formula & symmetry & method & remark & result \\
\hline
Bi2Zr3Sb & Cmcm & vdW-DF3-opt1 & doubtful: it includes the strain energy of another functional's geometry & formation energy -0.55 eV/atom \\
Ni4Ir3Hf2 & C2/m & DFT-PBEsol & - & mean distance from the Ir site to its 8 nearest neighbours 2.525 Å \\